Simulation summary

When O6Si2Ti in #21 is calculated with PBE (remark: without LO-TO splitting), the highest phonon wavenumber at q = 0 (without LO–TO splitting) is 1130 1/cm.
We ran WC on BiGeO6PbTa in #216 and found that its formation enthalpy is -1.5 eV per atom.
We ran PBE on CdZnO2 in P3m1 and found that its a-axis length is 3.414 Å, its c-axis length is 17.16 Å, its ρ is 6.032 g cm⁻³, its mean nearest-neighbour distance is 2.057 Å, its shortest O nearest-neighbour distance is 1.965 Å and its distance from oxygen to the furthest atom in its first coordination sphere is 2.219 Å.
When AgCo5Sn2 in #6 is calculated with MACE-MPA-0 (machine-learned potential), the Voigt–Reuss–Hill shear modulus is 44.86 GPa, the VRH-averaged elastic modulus E is 121.9 GPa, the isotropic Poisson ratio (VRH) is 0.358, the longitudinal wave speed c_L in a polycrystal is 4.626 km s⁻¹, the S-wave velocity of the polycrystalline material is 2.173 km s⁻¹ and the Debye temperature from elastic wave velocities is 302.2 K.
When CSi3 in #115 (+3.6% equibiaxial strain in (001), other strain components zero) is calculated with r2SCAN+D3(BJ), the computed energy gap is 0.0 eV.
When Sn3PbSeS3 in P4/mmm is calculated with PBEsol, the atomic volume is 25 Å3/atom.
When beryllium selenate in #82 is calculated with PBEsol, the computed E_g (direct) is 4.453 eV.
When Cd4SeTe3 in #215 (biaxially strained by +0.5% in the (111) plane) is calculated with PBE, the a-axis length is 6.528 Å, the ρ is 5.439 g cm⁻³, the mean nearest-neighbour distance is 2.778 Å, the shortest Se nearest-neighbour distance is 2.728 Å, the distance from selenium to the furthest atom in its first coordination sphere is 2.732 Å and the (111) out-of-plane strain is -0.395 %.